Computed values

At the RPBE on r2SCAN geometries level, interstitially incorporated Bi in amorphous Ta2N (initially placed in the largest voids and relaxed, averaged over sites) (remark: not checked against measurements; a learned potential made the glass; the glass settled further at some sites) shows a formation energy in the Bi-rich limit (bulk Bi reference) of 1.16 eV. According to rev-vdW-DF2 on r2SCAN+rVV10 geometries, one triplet O2 molecule in OSG network (SiCOH) of composition Si30C10O55H30 with a third as many CH3 groups as silicon atoms (deepest energy well in a single cell, centered 2.65 Å from the closest atom of the undisturbed matrix, with a closest contact of 2.66 Å between O and H) (remark: not checked against measurements; the glass is a bond-switching model; the search can miss sites where the gas takes an electron or reacts) has an incorporation energy relative to the isolated gas species (negative if bound) of -0.18 eV. At the RPBE on rescaled r2SCAN geometries level, interstitial C in orthorhombic TiSi2 (Fddd) (energetically preferred site, surrounded by 4 Si, C chemical potential set by diamond) (remark: not checked against measurements) shows a solution energy without ZPE correction of 1.97 eV. According to r2SCAN, an interstitial Sb atom in fluorinated silicate glass (SiOF) containing 7% F (charge state 0, averaged over the lowest-energy site in each cell) (remark: not checked against measurements; the glass is a bond-switching model) has a formation energy in the Sb-rich limit (bulk Sb reference) of 2.67 eV and a dissolution energy with respect to a free Sb atom of 0.13 eV.